crystal  space group  method  result
ZnMnO$_{2}$  I-42d  r2SCAN+U  electron density of states mass 0.28 m_e; effective density of conduction states at 300 K 3.6e+18 per cm³; distance to the next conduction band of its spin 3.51 eV; hole mass 4.5 m_e; hole density of states mass 12 m_e; effective density of valence states at 300 K 1e+21 per cm³
ScPt2Al  Pmmm  r²SCAN  interband ε2 (0.5 eV) 25; interband ε2 (0.75 eV) 26; interband ε2 (1 eV) 23; interband ε2 (1.25 eV) 18; interband ε2 (1.5 eV) 15; interband ε2 (2 eV) 15